Simulation summary

Task: estimate the DFT-PBEsol result for the (010) surface of Ga4NP2As in Cm (7.4 Å film).
Answer: electron affinity 3.98 eV

Task: estimate the r2SCAN+SOC result for a sheet of CdCl2-type CoCl2 in R-3m (3 layers).
Answer: electron affinity 5.39 eV

Task: estimate the rMS-RPBEl result for a 2D sheet of HfTiS₂Se₂ in Pm (3 layers).
Answer: electron affinity 5.37 eV

Task: estimate the DFT (r2SCAN) result for a magnesium selenite(100) slab in Pnma (11.8 Å film).
Answer: electron affinity 3.13 eV

Q: What does TASK give for a MgNb₂S₄(001) slab in Pnnm (6.7 Å film)?
A: The electron affinity is 3.53 eV.

Q: What does TASK give for a β-silyl rubidium(010) slab (13.4 Å film)?
A: The electron affinity is 0.53 eV.

Task: estimate the hybrid DFT (HSE06) result for a NaGaAs(001) slab in C2/m (14.2 Å film).
Answer: electron affinity 2.23 eV

Q: What does r2SCAN+D3(BJ)-ATM give for the (11-20) surface of ZnGa4As4S in R3m (4.0 Å film)?
A: The electron affinity is 3.58 eV.

Q: What does DFT-PBEsol give for a (100) film of Rb2NiSb2 (about 7 Å thick (on the ordered crystal's own axes))?
A: The electron affinity is 1.93 eV.

Q: What does HISS+SOC give for a Rb₂Pt₃S₄(110) slab in Fmmm (5.5 Å film)?
A: The electron affinity is 2.44 eV.

Q: What does DFT-PBEsol give for a BaLaAgS₃(010) slab in P2₁/m (8.5 Å film)?
A: The electron affinity is 2.77 eV.

Q: What does DFT-PBEsol give for the (010) surface of La3NPBi in P21/m (4.3 Å film)?
A: The electron affinity is 2.74 eV.

Q: What does DFT-PBEsol give for a LaTl₅Te₄(010) slab in C2/m (4.6 Å film)?
A: The electron affinity is 3.40 eV.

Task: estimate the HLE17 result for a 2D sheet of In₂Sb₄Te₉ in Cm (2 layers) (remark: doubtful).
Answer: electron affinity 5.80 eV

Q: What does hybrid DFT (HSE06) give for a MgCu₂SiS₂Se₂(110) slab in Fmm2 (13.8 Å film)?
A: The electron affinity is 4.06 eV.

Q: What does LDA+U give for the (100) surface of ZrTiO4 in P-421m (9.4 Å film)?
A: The electron affinity is 4.60 eV.

Task: estimate the r2SCAN+D3(BJ) result for a 2D sheet of AlPSe₃ in R3 (4 layers) (remark: doubtful).
Answer: electron affinity 3.78 eV

Q: What does r2SCAN+D3(BJ) give for a sheet of Sn3ZnO4 in Amm2 (2 layers) (remark: doubtful)?
A: The electron affinity is 2.86 eV.

Q: What does hybrid DFT (HSE06) give for a MgMn₂F₆(0001) slab in R3̄ (5.1 Å film)?
A: The electron affinity is 2.45 eV.

Task: estimate the DFT-PBEsol result for a RbBaBr₃(100) slab in Pmmn (4.9 Å film).
Answer: electron affinity 2.24 eV

Q: What does mBEEF give for a SrBiO₂Br(110) slab in P2₁/m (10.8 Å film)?
A: The electron affinity is 2.81 eV.

Q: What does DFT-PBEsol give for a Li₃AcBi₂(112̄0) slab in P3̄m1 (7.1 Å film)?
A: The electron affinity is 3.57 eV.

Q: What does hybrid DFT (HSE06) give for a ScCuSSe(001) slab in C2/m (11.7 Å film)?
A: The electron affinity is 3.45 eV.

Q: What does LDA+U give for Bi replacing Ge (Bi_Ge) in a sheet of Ge₂AlTaO₆ (1 in 6) (remark: doubtful)?
A: The electron affinity is 3.49 eV.